Simulation summary

1. M-type TaGdO4: DSH calculated largest energy gap near the Fermi level 6.568 eV, calculated energy separation between the highest filled and lowest empty states 6.568 eV, maximum atom-resolved spin moment 6.984 Bohr magnetons
2. YCoRuGe2 (space group I-4m2), (100) surface, 6.1 Å film: DFT (PBEsol) calculated E_gap 0.0 eV
3. Ga4RhIr2 (space group I4/mmm), neutral Ga on the Rh site (GaRh), 28-atom supercell, referenced to the pure elements: r2SCAN meta-GGA formation enthalpy 2.6 eV
4. Ti4BTe2 (space group I4/m), neutral Ti on the Te site (TiTe), 28 atoms per supercell: HSEsol electronic density of states near the Fermi level (within about 0.4 eV) 0.595 states/eV per atom
5. Sn2PtS6 (space group C2/m), sheet, 2 layers: HSE12 calculated E_gap 2.7 eV
6. Ga4WCrTi4 (space group P4/m): PBEsol+SOC net spin moment 0.3 μB/atom
7. La2MgSiO6 (space group I4/m), (100) slab, slab thickness = 10.7 Å: HSE06 hybrid DFT calculated smallest direct gap 5.312 eV
8. Sn6Zr2S11BrTe4 (space group Cm): r²SCAN+SOC electronic density of states near the Fermi level (within about 0.4 eV) 0.227 states/eV per atom
9. Sr2FeAsO6 (space group I4/m), Co substituting for Fe, 1 in 4: HSE06 hybrid DFT (remark: not the ground state) maximum atom-resolved spin moment 4.187 Bohr magnetons
10. In2PdZr (space group Cmcm), (001) slab, slab thickness = 3.5 Å: r²SCAN+SOC surface energy 1.5 J m⁻²
11. TiAl2PbO6 (space group C2/c), neutral Ti monovacancy (VTi), 40 atoms per supercell: HSE06 hybrid DFT mean radial shift ⟨Δr⟩ of the defect's first neighbours (negative if inward) 0.456 angstrom, maximum atomic displacement in the host lattice 1.111 angstrom
12. Zn2Au4YMg (space group R-3m), (11-20) slab, slab thickness = 6.7 Å: r2SCAN meta-GGA (remark: doubtful) electronic density of states near the Fermi level (within about 0.2 eV) 0.402 states/eV per atom